Computed values

a single Pd adatom on 1L-MoTe$_{2}$ (before reaction with the surface) was studied in HSE06+D3(BJ)//r²SCAN+rVV10 (remark: the same calculation in r2SCAN+rVV10 missed its lab check), where its binding energy relative to the free atom (positive = bound) equals 2.64 eV.